Crystal, Space group, System, Method, Remark, Energy relative to the Pm order with 33% unlike pairs [meV/atom]
Ge4SSeTe2, Pm, Pm order with 17% unlike pairs, r2SCANh, doubtful: it includes the strain energy of another functional's geometry, 6.597
Cd5Hg3Te8, Pm, Pm order with 50% unlike pairs, r²SCAN, -, 0.773
ordered Sc0.625Al0.375N, "P2/m, No. 10", "ordered, space group Pm, 46% unlike pairs", TPSS, doubtful: it includes the strain energy of another functional's geometry, 6.444
GaAl3N4, Cm, -, PBEsol, -, 0.620